First-principles data

Q: What does PBEsol give for ZrSi5Ge6 (space group C222)?
A: The E$_f$ is 0.18 eV atom⁻¹.